1. Co5Fe3 [Cmmm]: OFR2 density 8.74 g/cc, N(EF) 0.76 per eV per atom
2. Nb4CoS8 [P63/mmc]: r²SCAN+rVV10 density 5.01 g/cc, E_compound − E_competing phases -7 meV atom⁻¹, cohesive energy 5.60 eV/atom, N(EF) 0.33 per eV per atom
3. Co3Fe2Mn [P4/mmm]: OFR2 density 8.43 g/cc, N(EF) 0.23 per eV per atom
4. scheelite-type yttrium chromate(V): r²SCAN+U density 4.83 g/cc, E_compound − E_competing phases 10 meV atom⁻¹
5. IrVO5 [Pnma]: r²SCAN+U density 5.01 g/cc, E_compound − E_competing phases 73 meV atom⁻¹
6. SnZn2SiAs4 [I-4]: r2SCAN density 5.14 g/cc, E_compound − E_competing phases 7 meV atom⁻¹, cohesive energy 3.06 eV/atom
7. AlIn2N3 [P63mc], no spin: r2SCAN density 5.98 g/cc, cohesive energy 4.29 eV/atom
8. HgPdTi6 [Pm-3]: r2SCAN density 7.39 g/cc, E_compound − E_competing phases 10 meV atom⁻¹, cohesive energy 4.31 eV/atom, N(EF) 1.04 per eV per atom
9. Sr2Se3 [P-1]: r²SCAN+rVV10 density 4.61 g/cc, E_compound − E_competing phases 112 meV atom⁻¹, cohesive energy 4.20 eV/atom
10. Dy3CoO6 [Cmc21]: r²SCAN+U density 8.09 g/cc, E_compound − E_competing phases 25 meV atom⁻¹
11. Ca4AsBr5 [C2/m]: r2SCAN density 3.36 g/cc, E_compound − E_competing phases 2 meV atom⁻¹, cohesive energy 3.92 eV/atom
12. W2Si [Fddd]: PBEsol density 15.32 g/cc, E_compound − E_competing phases 23 meV atom⁻¹, N(EF) 0.42 per eV per atom
13. SrGe2 (strontium digermanide) [Pnma]: r2SCAN density 4.77 g/cc, E_compound − E_competing phases 17 meV atom⁻¹, cohesive energy 3.74 eV/atom
14. Ag2GaBSe4 [I-4]: r2SCAN density 5.78 g/cc, E_compound − E_competing phases 29 meV atom⁻¹, cohesive energy 3.44 eV/atom
15. Y2P4O13 [C2/c]: r2SCAN density 3.06 g/cc, E_compound − E_competing phases 44 meV atom⁻¹, cohesive energy 5.96 eV/atom
16. Al3O3N [R-3m]: r2SCAN density 3.74 g/cc, E_compound − E_competing phases 57 meV atom⁻¹, cohesive energy 6.21 eV/atom [experimental value: Al3O3N (cubic, Fd-3m): density 3.78 g/cm³ (calculated from lattice parameter)]
17. B2 cobalt monoaluminide: r2SCAN density 6.27 g/cc, cohesive energy 4.70 eV/atom, N(EF) 0.182 per eV per atom [experimental value: density 6.04 g/cm³ (cubic, theoretical density)]
18. Pt7Co5 [Cm]: r2SCAN density 16.70 g/cc, E_compound − E_competing phases 45 meV atom⁻¹, cohesive energy 5.38 eV/atom, N(EF) 0.61 per eV per atom
19. ZrHf2 [P6/mmm], no spin: r2SCAN density 11.00 g/cc, N(EF) 0.85 per eV per atom
20. K3BrCl2 [P-3m1]: r2SCAN density 2.27 g/cc, E_compound − E_competing phases 3 meV atom⁻¹, cohesive energy 3.23 eV/atom
21. kesterite SnZnAg2Te4: r²SCAN+rVV10 density 5.98 g/cc, E_compound − E_competing phases 18 meV atom⁻¹, cohesive energy 2.92 eV/atom
22. SnZnZr6 [Fm-3m]: r2SCAN density 7.11 g/cc, E_compound − E_competing phases 8 meV atom⁻¹, cohesive energy 5.15 eV/atom, N(EF) 0.60 per eV per atom
23. CoRaF6 [R-3m]: r²SCAN+U density 5.77 g/cc, E_compound − E_competing phases -90 meV atom⁻¹
24. IrTbSi [Pnma]: r2SCAN density 11.69 g/cc, E_compound − E_competing phases -14 meV atom⁻¹, N(EF) 0.36 per eV per atom